GGA-PBEsol run on cubic perovskite CsCaF3 finished: density ρ = 4.201 g cm⁻³, average nearest-neighbor distance ⟨d_NN⟩ = 2.434 Å, cell parameter a = 4.497 Å, average Ca-site bond length (6 nearest neighbors) = 2.248 Å [experiment: a = 4.522 Å (perovskite)]
PBE+D3(BJ) run on rhombohedral Bi2Se3 [R-3m] finished: density ρ = 7.742 g cm⁻³, average nearest-neighbor distance ⟨d_NN⟩ = 2.903 Å, cell parameter a = 4.141 Å, c-axis lattice parameter = 28.38 Å, avg. 1NN shell distance (Se site) = 2.964 Å [experiment: density = 7.51 g/cm³ (298 K), a = 4.14, c = 28.7 Å (tetradymite, 298 K)]
GGA-PBE run on MgZn5S6 [Cm, No. 8] finished: density ρ = 3.635 g cm⁻³, average nearest-neighbor distance ⟨d_NN⟩ = 2.364 Å, cell parameter a = 14.37 Å, cell parameter along the b axis = 3.878 Å, c-axis lattice parameter = 9.248 Å, β (conventional cell) = 105.5 deg
rev-vdW-DF2 run on 3R-MoTe2 finished: density ρ = 7.627 g cm⁻³, average nearest-neighbor distance ⟨d_NN⟩ = 2.731 Å, cell parameter a = 3.540 Å, c-axis lattice parameter = 21.13 Å, average Te-site bond length (3 nearest neighbors) = 2.732 Å [experiment: MoTe2 (hexagonal, P63/mmc): density = 7.7 g/cm³ (298 K)]
r²SCAN+rVV10 run on brucite-type H2NiO2, initial structure: C2/m finished: density ρ = 4.140 g cm⁻³, average nearest-neighbor distance ⟨d_NN⟩ = 1.187 Å, cell parameter a = 3.114 Å, c-axis lattice parameter = 4.429 Å, shortest distance between nickel and a neighbouring atom = 2.061 Å [experiment: density = 3.946 g/cm³ (β), a = 3.126, c = 4.593 Å (deuterated, Ni(OD)2, neutron powder diffraction)]
rev-vdW-DF2 run on InBr3 [R-3, No. 148] finished: density ρ = 4.719 g cm⁻³, average nearest-neighbor distance ⟨d_NN⟩ = 2.714 Å, cell parameter a = 6.762 Å, c-axis lattice parameter = 18.90 Å, average In-site bond length (6 nearest neighbors) = 2.714 Å [experiment: InBr3 (monoclinic, C2/m): density = 4.74 g/cm³]
GGA-PBEsol run on Ga3AlP4 [P3m1, No. 156] finished: density ρ = 3.702 g cm⁻³, average nearest-neighbor distance ⟨d_NN⟩ = 2.356 Å, cell parameter a = 3.840 Å, c-axis lattice parameter = 12.65 Å, average P-site bond length (4 nearest neighbors) = 2.358 Å
GGA-PBEsol run on CoAg [R-3m, No. 166], alternating spin-up and spin-down (0001) planes finished: density ρ = 10.07 g cm⁻³, average nearest-neighbor distance ⟨d_NN⟩ = 2.674 Å
LDA run on Cr2OSe [P-4m2, No. 115], alternating spin-up and spin-down (110) planes finished: density ρ = 5.661 g cm⁻³, average nearest-neighbor distance ⟨d_NN⟩ = 2.033 Å
rev-vdW-DF2 run on NiCl2 [C2/m, No. 12] (remark: not the ground state) finished: density ρ = 3.681 g cm⁻³, average nearest-neighbor distance ⟨d_NN⟩ = 2.386 Å, cell parameter a = 5.976 Å, cell parameter along the b axis = 3.452 Å, c-axis lattice parameter = 6.008 Å, β (conventional cell) = 109.3 deg [experiment: NiCl2 (R-3m): density = 3.51 g/cm³ (298 K)]
r²SCAN run on Li7NbAs4 [C2/c] finished: density ρ = 3.286 g cm⁻³, average nearest-neighbor distance ⟨d_NN⟩ = 2.554 Å, cell parameter a = 13.50 Å, cell parameter along the b axis = 6.113 Å, c-axis lattice parameter = 12.10 Å, β (conventional cell) = 116.7 deg
GGA-PBEsol run on K2BiNbO6 [Fm-3m, No. 225] finished: density ρ = 5.837 g cm⁻³, average nearest-neighbor distance ⟨d_NN⟩ = 2.169 Å, cell parameter a = 8.152 Å, average Bi-site bond length (6 nearest neighbors) = 2.101 Å
GGA-PBE run on SiGe7 [P-43m, No. 215], -0.5% (001) biaxial strain finished: density ρ = 4.806 g cm⁻³, average nearest-neighbor distance ⟨d_NN⟩ = 2.453 Å, shortest Ge–X distance (X in the first shell) = 2.437 Å, maximum distance from Ge to its first-shell neighbors = 2.480 Å
GGA-PBE run on Mn3Pt3SbP2 [P-6] finished: density ρ = 10.80 g cm⁻³, average nearest-neighbor distance ⟨d_NN⟩ = 2.494 Å, cell parameter a = 6.584 Å, c-axis lattice parameter = 3.825 Å, average Pt-site bond length (12 nearest neighbors) = 2.831 Å
GGA-PBEsol run on Ga2Sb2PAs3 [Cm, No. 8] finished: density ρ = 5.613 g cm⁻³, average nearest-neighbor distance ⟨d_NN⟩ = 2.507 Å, cell parameter a = 15.35 Å, cell parameter along the b axis = 3.990 Å, c-axis lattice parameter = 6.906 Å, β (conventional cell) = 116.7 deg
GGA-PBEsol run on VSi2C2Sn [P3m1, No. 156] finished: density ρ = 4.720 g cm⁻³, average nearest-neighbor distance ⟨d_NN⟩ = 2.063 Å, cell parameter a = 3.234 Å, c-axis lattice parameter = 19.40 Å, average V-site bond length (4 nearest neighbors) = 2.504 Å